Ba2Ta6O15(TeO3)2 [No. 12] was studied in r2SCAN + spin-orbit coupling, where its magnitude of the valence-band spin splitting equals 0.00 meV, its spin-splitting coefficient αVB equals 0.00 eV Å, its conduction-electron spin splitting equals 0.00 meV and its spin-splitting coefficient α for conduction electrons equals 0.00 eV Å.
Within r2SCAN + spin-orbit coupling, NaPb2IO6 [No. 14] is found to have a magnitude of the valence-band spin splitting of 0.00 meV, a spin-splitting coefficient αVB of 0.00 eV Å, a conduction-electron spin splitting of 0.00 meV and a spin-splitting coefficient α for conduction electrons of 0.00 eV Å.
Bi2MgTiO6 [No. 99] was studied in r2SCAN + spin-orbit coupling, where its magnitude of the valence-band spin splitting equals 3 meV, its spin-splitting coefficient αVB equals 0.10 eV Å, its conduction-electron spin splitting equals 14 meV and its spin-splitting coefficient α for conduction electrons equals 0.40 eV Å.
Cs2TlScBr6 [No. 148] was studied in r2SCAN + spin-orbit coupling, where its magnitude of the valence-band spin splitting equals 0.00 meV, its spin-splitting coefficient αVB equals 0.00 eV Å, its conduction-electron spin splitting equals 0.00 meV and its spin-splitting coefficient α for conduction electrons equals 0.00 eV Å.
Ba2ScTaS6 [R-3m] was studied in r2SCAN + spin-orbit coupling, where its magnitude of the valence-band spin splitting equals 0.00 meV, its spin-splitting coefficient αVB equals 0.00 eV Å, its conduction-electron spin splitting equals 0.00 meV and its spin-splitting coefficient α for conduction electrons equals 0.00 eV Å.
Within r2SCAN + spin-orbit coupling, CuInAl4Se8 [No. 5] is found to have a magnitude of the valence-band spin splitting of 0.00 meV, a spin-splitting coefficient αVB of 0.13 eV Å, a conduction-electron spin splitting of 0.00 meV and a spin-splitting coefficient α for conduction electrons of 0.13 eV Å.
K6Ti2O7 [P21/c] was studied in r2SCAN + spin-orbit coupling, where its magnitude of the valence-band spin splitting equals 0.00 meV, its spin-splitting coefficient αVB equals 0.00 eV Å, its conduction-electron spin splitting equals 0.00 meV and its spin-splitting coefficient α for conduction electrons equals 0.00 eV Å.
Within r2SCAN + spin-orbit coupling, BaYBS4 [No. 11] is found to have a magnitude of the valence-band spin splitting of 0.00 meV, a spin-splitting coefficient αVB of 0.00 eV Å, a conduction-electron spin splitting of 0.00 meV and a spin-splitting coefficient α for conduction electrons of 0.00 eV Å.
RbKNaBr3 [No. 11] was studied in r2SCAN + spin-orbit coupling, where its magnitude of the valence-band spin splitting equals 0.00 meV, its spin-splitting coefficient αVB equals 0.00 eV Å, its conduction-electron spin splitting equals 0.00 meV and its spin-splitting coefficient α for conduction electrons equals 0.00 eV Å.
LaHSe [No. 194] was studied in r2SCAN + spin-orbit coupling, where its magnitude of the valence-band spin splitting equals 0.00 meV, its spin-splitting coefficient αVB equals 0.00 eV Å, its conduction-electron spin splitting equals 0.00 meV and its spin-splitting coefficient α for conduction electrons equals 0.00 eV Å.
Within r2SCAN + spin-orbit coupling, Ba6Nb2O11 [No. 1] is found to have a magnitude of the valence-band spin splitting of 0.00 meV and a conduction-electron spin splitting of 1 meV.
C16H10Cl2N2O4 [No. 14] was studied in r2SCAN + spin-orbit coupling, where its magnitude of the valence-band spin splitting equals 0.00 meV, its spin-splitting coefficient αVB equals 0.00 eV Å, its conduction-electron spin splitting equals 0.00 meV and its spin-splitting coefficient α for conduction electrons equals 0.00 eV Å.
ordered YInSe0.5S1.5 [No. 156] was studied in r2SCAN + spin-orbit coupling, where its magnitude of the valence-band spin splitting equals 0.00 meV and its conduction-electron spin splitting equals 38 meV.
C14H12BrN5O2 [No. 2] was studied in r2SCAN + spin-orbit coupling, where its magnitude of the valence-band spin splitting equals 0.00 meV, its spin-splitting coefficient αVB equals 0.00 eV Å, its conduction-electron spin splitting equals 0.00 meV and its spin-splitting coefficient α for conduction electrons equals 0.00 eV Å.
Sr3TaAs3O [No. 62] was studied in r2SCAN + spin-orbit coupling, where its magnitude of the valence-band spin splitting equals 0.00 meV, its spin-splitting coefficient αVB equals 0.00 eV Å, its conduction-electron spin splitting equals 0.00 meV and its spin-splitting coefficient α for conduction electrons equals 0.00 eV Å.
Within r2SCAN + spin-orbit coupling, Sr2B2O5 [P-1] is found to have a magnitude of the valence-band spin splitting of 0.00 meV, a spin-splitting coefficient αVB of 0.00 eV Å, a conduction-electron spin splitting of 0.00 meV and a spin-splitting coefficient α for conduction electrons of 0.00 eV Å.
C12H8O2 [No. 14] was studied in r2SCAN + spin-orbit coupling, where its magnitude of the valence-band spin splitting equals 0.00 meV, its spin-splitting coefficient αVB equals 0.00 eV Å, its conduction-electron spin splitting equals 0.00 meV and its spin-splitting coefficient α for conduction electrons equals 0.00 eV Å.
Within r2SCAN + spin-orbit coupling, C24H34N2O10 [P-1] is found to have a magnitude of the valence-band spin splitting of 0.00 meV, a spin-splitting coefficient αVB of 0.00 eV Å, a conduction-electron spin splitting of 0.00 meV and a spin-splitting coefficient α for conduction electrons of 0.00 eV Å.
Within r2SCAN + spin-orbit coupling, CaSn3S4 [Pm] is found to have a magnitude of the valence-band spin splitting of 9 meV and a conduction-electron spin splitting of 64 meV.
Within r2SCAN + spin-orbit coupling, CsS2 [I-42d] is found to have a magnitude of the valence-band spin splitting of 0.00 meV and a conduction-electron spin splitting of 0.00 meV.
pyrite-type OsS2 was studied in r2SCAN + spin-orbit coupling, where its magnitude of the valence-band spin splitting equals 0.00 meV, its spin-splitting coefficient αVB equals 0.00 eV Å, its conduction-electron spin splitting equals 0.00 meV and its spin-splitting coefficient α for conduction electrons equals 0.00 eV Å.
Within r2SCAN + spin-orbit coupling, K2TlGaO4 [No. 82] is found to have a magnitude of the valence-band spin splitting of 0.00 meV and a conduction-electron spin splitting of 0.00 meV.
Within r2SCAN + spin-orbit coupling, ZnSnTeO6 [No. 163] is found to have a magnitude of the valence-band spin splitting of 0.00 meV, a spin-splitting coefficient αVB of 0.00 eV Å, a conduction-electron spin splitting of 0.00 meV and a spin-splitting coefficient α for conduction electrons of 0.00 eV Å.
Within r2SCAN + spin-orbit coupling, petalite (LiAlSi4O10) is found to have a magnitude of the valence-band spin splitting of 0.00 meV, a spin-splitting coefficient αVB of 0.00 eV Å, a conduction-electron spin splitting of 0.00 meV and a spin-splitting coefficient α for conduction electrons of 0.00 eV Å.